Computed values

crystal; symmetry; system; theory; remark; result
wurtzite GaN; -; N-site vacancy adjacent to substitutional P on the N site (VN–PN), net spin 1 μB at charge +2 and 0 μB at charge +1; HISS; "one charge is never the lowest (negative U); such values missed their lab check"; "vertical PL energy, conduction band electron captured by the defect at q = +2 2.27 eV; vertical photoionization energy for electron emission from charge state +1 4.05 eV; vertical hole photoionization energy of the defect in charge state +2 1.79 eV"
beta-Ga2O3; C2/m, no. 12; O-site vacancy adjacent to substitutional Ca on the Ga site (VO–CaGa), on the O site with 3 Ga neighbours at a mean 1.91 Å and the Ga site with 6 O neighbours at a mean 2.00 Å, net spin 0 μB at charge +1 and 1 μB at charge 0; HISS; "one charge is never the lowest (negative U); the host also self-traps holes; such values missed their lab check"; vertical optical emission energy, defect to valence band, charge 0 before capture 1.99 eV
monoclinic ZrO2; -; substitutional Cu on the Zr site (CuZr), net spin 1 μB at charge 0 and 0 μB at charge -1; HISS; "the spin is unsure; a lower electronic state was found; such values missed their lab check"; "vertical PL energy, conduction band electron captured by the defect at q = 0 2.91 eV; vertical photoionization energy for electron emission from charge state -1 5.98 eV"
HfZrO4; Pc; Ag on Hf's site, net spin 1 μB at charge 0 and 0 μB at charge -1; r2SCAN; such energies were too low in their lab check; vertical PL energy, conduction band electron captured by the defect at q = 0 3.04 eV
hexagonal La2O3; P-3m1; Ni on La's site, net spin 3 μB at charge 0 and 2 μB at charge -1; HISS; such values missed their lab check; "vertical PL energy, conduction band electron captured by the defect at q = 0 2.54 eV; vertical photoionization energy for electron emission from charge state -1 5.46 eV"
monoclinic HfO2; P21/c; Si on Hf's site next to interstitial H, net spin 1 μB at charge 0 and 0 μB at charge -1; r2SCAN; "one charge is never the lowest (negative U); such energies were too low in their lab check"; vertical PL energy, conduction band electron captured by the defect at q = 0 0.31 eV
Si-I; -; Li in an interstitial position adjacent to a substitutional Au atom (Li_i–Au_Si), net spin 2 μB at charge 0 and 1 μB at charge -1; HSE06; "the spin is unsure; such energies were too low in their lab check"; "vertical PL energy, conduction band electron captured by the defect at q = 0 0.30 eV; vertical photoionization energy for electron emission from charge state -1 0.52 eV; vertical optical emission energy, defect to valence band, charge -1 before capture 0.62 eV; vertical hole photoionization energy of the defect in charge state 0 0.84 eV"
anatase (TiO2); -; substitutional Fe on the Ti site (FeTi), net spin 4 μB at charge +2 and 3 μB at charge +1; DD-r2SCAN; "the same atoms are lower as another defect; the spin is unsure; such values missed their lab check"; vertical PL energy, conduction band electron captured by the defect at q = +2 1.81 eV
4H-SiC; P63mc; N on C's site next to a vacancy of C, on the hexagonal site of C and the quasi-cubic site of C, net spin 0 μB at charge +1 and 1 μB at charge 0, in a metastable form at charge 0; HSE06; such energies were too low in their lab check; "vertical PL energy, conduction band electron captured by the defect at q = +1 0.35 eV; vertical photoionization energy for electron emission from charge state 0 1.64 eV; vertical optical emission energy, defect to valence band, charge 0 before capture 1.50 eV; vertical hole photoionization energy of the defect in charge state +1 2.79 eV"
argutite (GeO2); -; substitutional Zn on the Ge site (ZnGe), net spin 2 μB at charge 0 and 1 μB at charge -1, in a metastable form at charge 0; HSE06; such energies were too low in their lab check; "vertical PL energy, conduction band electron captured by the defect at q = 0 2.55 eV; vertical hole photoionization energy of the defect in charge state 0 1.22 eV"
B1 MgO; -; substitutional Zr on the Mg site (ZrMg), net spin 1 μB at charge +1 and 2 μB at charge 0; DD-r2SCAN; such values missed their lab check; "vertical PL energy, conduction band electron captured by the defect at q = +1 0.34 eV; vertical photoionization energy for electron emission from charge state 0 2.95 eV; vertical optical emission energy, defect to valence band, charge 0 before capture 5.67 eV; vertical hole photoionization energy of the defect in charge state +1 8.29 eV"
zinc-blende InP; F-43m; Os on In's site, net spin 0 μB at charge +1 and 1 μB at charge 0; HISS; such values missed their lab check; "vertical PL energy, conduction band electron captured by the defect at q = +1 0.41 eV; vertical photoionization energy for electron emission from charge state 0 0.83 eV; vertical optical emission energy, defect to valence band, charge 0 before capture 0.90 eV; vertical hole photoionization energy of the defect in charge state +1 1.31 eV"
InGaZnO4; P2/m, no. 10; Zn-site vacancy adjacent to substitutional Sn on the In site (VZn–SnIn), with its cations ordered, on the In site with 6 O neighbours at a mean 2.19 Å, net spin 1 μB at charge 0 and 0 μB at charge -1; HISS; "one charge is never the lowest (negative U); such values missed their lab check"; "vertical PL energy, conduction band electron captured by the defect at q = 0 1.00 eV; vertical photoionization energy for electron emission from charge state -1 4.00 eV; vertical hole photoionization energy of the defect in charge state 0 3.04 eV"
cubic In2O3; -; substitutional Te on the O site (TeO), net spin 0 μB at charge +2 and 1 μB at charge +1; HISS; "one charge is never the lowest (negative U); the host also self-traps holes; such values missed their lab check"; vertical optical emission energy, defect to valence band, charge +1 before capture 1.46 eV
c-BN; -; H in an interstitial position (H_i), net spin 1 μB at charge 0 and 0 μB at charge -1, in a metastable form at charge 0; HSE06; such energies were too low in their lab check; "vertical PL energy, conduction band electron captured by the defect at q = 0 0.89 eV; vertical photoionization energy for electron emission from charge state -1 3.82 eV; vertical optical emission energy, defect to valence band, charge -1 before capture 1.97 eV; vertical hole photoionization energy of the defect in charge state 0 4.89 eV"
α-Al2O3; R-3c, no. 167; W in an interstitial position (W_i), net spin 0 μB at charge +6 and 1 μB at charge +5, in a metastable form at charge +5; r2SCAN; "the same atoms are lower as another defect; one charge is never the lowest (negative U); an unsure charge correction; one charge would lose its carrier to a band; such energies were too low in their lab check"; "vertical PL energy, conduction band electron captured by the defect at q = +6 6.49 eV; vertical hole photoionization energy of the defect in charge state +6 0.66 eV"